DFT results

We ran transition-state theory on optB88-vdW//r²SCAN+rVV10 on the reaction SiMe3(NEt2) → SiMe3* + NEt2* (SiMe3(NEt2) = (diethylamino)trimethylsilane) on bare Cu(111) slab (A = 0.88 nm², P = 10 Pa) (remark: r2SCAN+rVV10 missed its lab check on sticking probabilities; crowded by its periodic images; the product can fall back, so it assumes a further step that takes 1 s; with estimated vibrations) and found that its base-10 logarithm of the per-site net rate in s⁻¹ at 150 °C, assuming no competing reactions is -14.8, its base-10 logarithm of the per-site net rate in s⁻¹ at 250 °C, assuming no competing reactions is -12.1, its base-10 logarithm of the per-site net rate in s⁻¹ at 350 °C, assuming no competing reactions is -11.2 and its base-10 logarithm of the per-site net rate in s⁻¹ at 450 °C, assuming no competing reactions is -11.5.
When the reaction [CHO2]* + Mo(CO)6 → [CHO2]Mo(CO)5* + CO at a full inhibitor layer of HCOOH (bound by HCOOH + OH* → CHO2* + H2O; 4.5 per nm²) on amorphous Al₂O₃ surface bearing 7.2 OH groups per nm² (A = 1.11 nm², P = 10 Pa) is calculated with transition-state theory on ωB97M-V//r²SCAN+rVV10 (remark: not checked against measurements; one patch of a glass that a learned potential made; the slab has a lower form; with estimated vibrations), the Arrhenius activation energy of the surface reaction starting from the adsorbed state at 250 °C is 1.35 eV, the base-10 logarithm of the unimolecular rate constant from the adsorbed state in s⁻¹ at 250 °C is -0.3, the log10 of the reverse rate constant in s⁻¹ at 250 °C is 6.0 and the log10 of the reaction probability per impingement at T = 250 °C is -11.6.